Calculated properties

[HSE06+BSE] CaZn2O3 (space group No. 71), at 10 GPa: refractive index at 589 nm with excitons = 2.070